At the PET-OMat-S (machine-learned potential) level, the lead tin sulfide Pb7SnS8 [No. 123] shows a volume of 26.8 Å³ per atom.

At the DFT-r2SCAN level, Cs2La2ZnCdSe6 [Amm2] shows a volume of 34.0 Å³ per atom.

According to SG4, Al5Si [Cmmm] has a volume of 15.7 Å³ per atom.

At the DFT (LDA) level, the calcium bismuth niobium oxide Ca2BiNbO6 [No. 12] shows a volume of 13.5 Å³ per atom.

At the DFT-HSE06 level, ScNi4Cd [F-43m] shows a calculated Eg of 0.00 eV.

According to DFT-r2SCAN, CsK2I2Br [No. 71] has a lowest zone-center optical phonon frequency (negative if imaginary) of 38.28 1/cm, a direction-averaged optical dielectric constant of 2.638 and an orientationally averaged refractive index in the long-wavelength limit of 1.624.

According to DFT-r2SCAN, Ca2MgAsSb [Cmc21] (at 2 GPa) has a volume of 26.8 Å³ per atom.

At the DFT-r2SCAN level, Pb2Ge2STe3 [No. 160] ((0001) in-plane biaxial strain of +3.6%, no out-of-plane cell relaxation) shows a lowest zone-center optical phonon frequency (negative if imaginary) of 13.50 1/cm.

At the HISS level, BaSr3O4 [Pm-3m] (+2% biaxial strain in the (001) plane) (remark: without LO-TO splitting) shows a highest phonon wavenumber at q = 0 (without LO–TO splitting) of 332 1/cm.

According to SevenNet-0 (machine-learned potential), CaPbHf2O6 [Imm2] (+3% biaxial strain in the (100) plane) has a volume of 14.1 Å³ per atom.

When ZnPbF6 (R-3) is measured, a = 5.21, c = 14.15 Å (LiSbF6 type, 298 K). At the DFT-HSE06 level, the zinc lead fluoride ZnPbF6 [No. 148] shows a c of 14.19 Å, a density of 5.308 g/cm^3, an average nearest-neighbor distance of 2.035 Å, a d_min(Pb–first shell) of 2.064 Å and a maximum first-shell Pb–neighbour separation r_max of 2.064 Å.

According to DFT-r2SCAN, the magnesium cadmium zinc sulfide Mg2CdZn2S5 [No. 119] ((001) in-plane biaxial strain of +3%, no out-of-plane cell relaxation) (remark: without LO-TO splitting) has a highest phonon wavenumber at q = 0 (without LO–TO splitting) of 384 1/cm.

According to PET-OMat-S (machine-learned potential), Sc2Se2Te [No. 71] (+0.5% equibiaxial strain in (100)) has a strain energy per atom of 0.426 meV/atom and a ⟨σ∥⟩ (tension positive) of 0.504 GPa.

According to DFT-r2SCAN, Ga2BAlN3As [No. 6] has a density of 5.149 g/cm^3, an average nearest-neighbor distance of 1.818 Å, a unit-cell edge length a of 5.248 Å, a unit-cell edge length b of 3.234 Å, a c of 5.592 Å and a ∠(a, c) of the conventional cell of 91.32 °.

At the MACE-MPA-0 (machine-learned potential) level, the zirconium nitride Zr4N [No. 65] shows a volume of 19.4 Å³ per atom.

According to r2SCAN+D3(BJ), BaIr intermetallic [No. 166] (at a pressure of 6 GPa) has an electronic DOS in a window of about ±0.2 eV centered on the Fermi energy of 0.678 states/eV per atom, an average Fermi velocity of 2.795 10⁵ m/s and a maximum local spin moment of 0.000 μ_B.

At the PET-OMat-S (machine-learned potential) level, ScZn3 [P63/mmc] shows a volume of 16.6 Å³ per atom.

At the MS0 level, the hafnium titanium silicide HfTiSi [No. 139] shows an electronic DOS in a window of about ±0.2 eV centered on the Fermi energy of 0.845 states/eV per atom.

At the DFT-r2SCAN level, the barium tantalum oxide Ba3Ta2O8 [No. 166] shows a maximum zone-centre phonon frequency ω_max of the modelled cell of 879.1 1/cm.

At the DFT-PBEsol level, K2LaBiSe4 [P2/m] shows a calculated Eg of 1.82 eV.

According to HSE06+D3, CdPSeO2 [No. 12] (remark: without LO-TO splitting) has a highest phonon wavenumber at q = 0 (without LO–TO splitting) of 1083 1/cm.

At the PET-OMat-S (machine-learned potential) level, InGaPSb [R3m] shows a volume of 28.4 Å³ per atom.

At the HSE06+BSE level, the thallium niobium oxide TlNbO4 [No. 30] shows a lowest direct exciton binding energy of 0.412 eV and a real part of the complex refractive index at 589 nm with excitonic effects of 2.548.

According to MACE-MPA-0 (machine-learned potential), Ba2CuIrGe6 [Amm2] has a lowest zone-center optical phonon frequency (negative if imaginary) of 68.50 1/cm.

At the DFT (LDA) level, the cobalt manganese oxide Co2Mn3O8 [No. 186] (remark: not the ground state) shows a maximum local spin moment of 2.404 μ_B.

According to DFT-PBEsol, beta-CuCNS [No. 186] (-0.5% equibiaxial strain in (10-10)) has a static relative permittivity of 5.7.

At the r2SCAN+D3(BJ) level, the tantalum telluride Ta2Te [No. 129] shows a unit-cell edge length a of 3.440 Å, a c of 10.83 Å, a density of 12.68 g/cm^3 and an average nearest-neighbor distance of 2.872 Å.

At the DFT-r2SCAN level, CuAg [P-6m2] shows an electronic DOS in a window of about ±0.2 eV centered on the Fermi energy of 0.295 states/eV per atom, an average Fermi velocity of 11.64 10⁵ m/s, an orientationally averaged unscreened plasma frequency of 8.765 eV, an intraband plasma energy for polarisation parallel to the basal plane of 8.781 eV, a free-carrier plasma energy in the c direction of 8.733 eV and an orientation-averaged ρλ product of 7.891 10⁻¹⁶ Ω m².

According to DFT-r2SCAN, GaB4As5 [Cm] has a B-site bond length averaged over the 4 nearest neighbours of 2.103 Å.

According to PET-MAD-S 1.6 (machine-learned potential), the strontium calcium magnesium phosphide SrCaMgP2 [No. 36] has a lowest zone-center optical phonon frequency (negative if imaginary) of 89.96 1/cm, a lattice thermal conductivity (κxx + κyy + κzz)/3 at 300 K of 2.804 W/(m·K) and an average lattice thermal conductivity of the isotopically pure crystal at 300 K of 2.830 W/(m·K).

In the lab, CuGaS0.5Se1.5 (alloy, I-42d) at ambient pressure shows an optical gap of 1.67 eV (absorption). According to DFT-HSE06, Ga2Cu2Se3S [No. 5] (at a pressure of 4 GPa) has a calculated smallest valence-to-conduction band gap at the same k-point of 1.795 eV.

According to PET-OMat-S (machine-learned potential), LaPd4Cu intermetallic [No. 65] has a volume of 18.2 Å³ per atom.